Simulation summary

Crystal & Symmetry & Case & Theory & Result \\
\hline
NiRb$_2$BrCl$_2$I & Amm2 & - & DFT (PBEsol) & volume 34.0 Å³ per atom \\
Nb$_3$VSi$_2$Sn$_2$ & P-6m2 & - & DFT (r2SCAN) & density 6.986 g/cm³; mean distance to the nearest neighbour 2.555 Å; lattice constant a 3.626 Å; lattice constant c 26.02 Å; mean distance from the V site to its 3 nearest neighbours 2.398 Å \\
ZnAu$_2$GeSe$_4$ & Pmn2$_1$ & - & hybrid DFT (HSE06) & energy of formation -0.30 eV per atom \\
Sn$_2$MgSe$_3$ & C2/m & ordered, space group C2/m & MACE-MPA-0 (machine-learned potential) & shear modulus (Hill average) 20.77 GPa; Young's modulus (Hill average) 54.70 GPa; highest zone-centre vibration of the computed cell 180.7 cm⁻¹; energy relative to the Immm order -2.557 meV/atom; Poisson's ratio (Hill average) 0.317; longitudinal speed of sound in a polycrystal 3.807 km/s \\